We ran DFT (PBEsol) on WSiC$_{2}$ (P3m1, trigonal) (-0.5% equibiaxial strain in (0001)) and found that its out-of-plane strain normal to (0001) is 0.285 %.